Q: What does DFT (r2SCAN) give for a neutral O vacancy in Ba2ZrSnO6 [Fm-3m] (40-atom cell, from the pure elements)?
A: The formation energy is 5.10 eV.

Q: What does DFT (PBEsol) give for the point defect $\mathrm{O_{N}}$ in HfZrCN [R3m] (14.3% O)?
A: The DOS near E$_{F}$ (about ±0.4 eV) is 0.239 states/eV per atom.

Q: What does PBE0+D3(BJ) give for the point defect $\mathrm{Vac_{Ag}}^{×}$ in scheelite-type AgReO$_{4}$ (48-atom cell) (remark: doubtful: the result may have an error that comes from the set-up or the analysis)?
A: The computed E$_{LUMO}$ − E$_{HOMO}$ is 0.000 eV.

Task: estimate the DFT (PBEsol) result for the (11-20) surface of layered hexagonal AlN [P63/mmc] (9.9 Å film).
Answer: mean distance to the closest neighbouring atom 1.890 angstrom, slab thickness d between the centres of the outermost atoms 8.334 angstrom and shortest nearest-neighbor distance 1.872 angstrom

Task: estimate the SCAN result for Al5Ga3As4Sb4 [Pm] (remark: doubtful: it includes the strain energy of another functional's geometry).
Answer: enthalpy of mixing ΔH$_{mix}$ from the R3m end members Ga$_{2}$AsSb and Al$_{2}$AsSb 15.28 meV per atom

Task: estimate the DFT (PBE) result for Zn$_{4}$S$_{3}$Se [Amm2].
Answer: computed band-gap energy 1.61 eV

Q: What does MACE-MPA-0 (machine-learned potential) give for the (110) surface of thortveitite-type Cd2As2O7 [C2/m] (16.4 Å film)?
A: The surface energy γ is 0.35 J/m^2.

Q: What does GFN1-xTB (tight binding) give for Be6TeSe5 [Cm]?
A: The Voigt–Reuss–Hill shear modulus is 66.38 GPa, the E$_{VRH}$ is 158.6 GPa, the max. Γ phonon freq. (computed cell) is 676.7 cm-1, the enthalpy of mixing ΔH$_{mix}$ from the F-43m end members BeSe and BeTe is 23.20 meV per atom, the Poisson's ratio (Hill) is 0.195 and the longitudinal sound velocity v$_{l}$ (polycrystalline) is 6.249 km/s.

Q: What does WC give for a free-standing 2D crystal of In$_{2}$TeS (remark: doubtful)?
A: The valence band maximum below the vacuum level is 5.46 eV.

Task: estimate the DFT (PBEsol) result for Mg$_{2}$PCl (11-20) [P3m1] (7.9 Å film) (remark: doubtful: it includes the strain energy of another functional's geometry).
Answer: surface energy γ 0.65 J/m^2

Q: What does DFT (PBEsol) give for the point defect $\mathrm{Vac_{Zr}}^{×}$ (site 1 of 2) in HfZr$_{3}$Nb$_{2}$N$_{6}$ [P-6m2] (48-atom cell, from the pure elements)?
A: The formation energy is 3.19 eV.

Task: estimate the MACE-MPA-0 (machine-learned potential) result for Pb$_{2}$Cd$_{2}$SSe$_{3}$ [Pm].
Answer: K$_{0}$ 45 GPa

Q: What does DFT (PBEsol) give for a film, in (111) orientation, of Pd (about 11 Å thick, with Co for the outermost Pd)?
A: The DOS near E$_{F}$ (about ±0.2 eV) is 1.251 states/eV per atom, the spin polarisation near the Fermi level is -68.75 % and the maximum local spin moment is 2.034 μB.

Q: What does DFT (PBEsol) give for WN (10-10) [P6$_{3}$mc] (10.0 Å film)?
A: The mean distance to the closest neighbouring atom is 1.986 angstrom, the slab thickness d between the centres of the outermost atoms is 8.696 angstrom and the shortest nearest-neighbor distance is 1.952 angstrom.

Q: What does hybrid DFT (HSE06) give for seifertite (SiO$_{2}$)?
A: The computed band-gap energy is 7.84 eV.
Experimentally, SiO2 (phase not stated) has a band gap of 9.0 eV (indirect).

Q: What does PET-OMAD-S (machine-learned potential) give for NiAs-type NiS (11-20) (3.4 Å film)?
A: The surface energy γ is 0.24 J/m^2.

Task: estimate the DFT (PBEsol) result for Li$_{4}$ScNbN$_{4}$ [P2/m].
Answer: computed band-gap energy 0.90 eV

Q: What does DFT (PBEsol) give for WMoN$_{2}$ (100) [Imm2] (5.7 Å film) (remark: doubtful: it includes the strain energy of another functional's geometry)?
A: The surface energy γ is 2.31 J/m^2.

Task: estimate the MACE-MPA-0+D3(BJ) (machine-learned potential) result for a neutral Se vacancy (site 2 of 3) in Ga4Se3S [P3m1] (under +2% of biaxial strain in the (0001) plane, 32-atom cell, from the pure elements).
Answer: formation energy 2.88 eV

Task: estimate the DFT (r2SCAN) result for HfZr$_{4}$O$_{10}$ (101) [I4/m] (8.5 Å film).
Answer: valence band maximum below the vacuum level 6.62 eV

Task: estimate the DFT (PBEsol) result for the point defect $\mathrm{B_{C}}$ in Na$_{2}$CO$_{3}$ [C2/m] (25% B) (remark: doubtful: the moment doesn't fit the electron count, so bands are partly filled on this k-mesh).
Answer: total spin magnetic moment of the cell 0.825 μB and maximum local spin moment 0.233 μB

Task: estimate the DFT (PBE) result for the point defect $\mathrm{Vac_{Zr}}^{×}$ in a sheet of Zr$_{2}$TiSe$_{6}$ (36-atom cell, from the pure elements) (remark: doubtful).
Answer: formation energy 6.75 eV

Task: estimate the DFT (r2SCAN) result for the point defect $\mathrm{Vac_{Sn}}^{×}$ (site 1 of 2) in Sn$_{3}$GeO$_{8}$ [Cmmm] (48-atom cell).
Answer: computed largest spacing between adjacent energy levels near the Fermi level 1.652 eV and computed E$_{LUMO}$ − E$_{HOMO}$ 0.000 eV

Task: estimate the PBE+D3 result for a free-standing 2D crystal of Sr$_{2}$CuO$_{2}$I$_{2}$ [I4/mmm] (2 layers) (remark: doubtful).
Answer: DOS near E$_{F}$ (about ±0.2 eV) 0.141 states/eV per atom